Within r²SCAN+rVV10, Sc₃PbO (scandium lead oxide) (No. 221) is found to have a density of 6.76 g/cm³, an energy above competing phases of 99 meV/atom, a cohesive energy of 5.25 eV/atom and a states at Fermi level of 1.00 per eV per atom.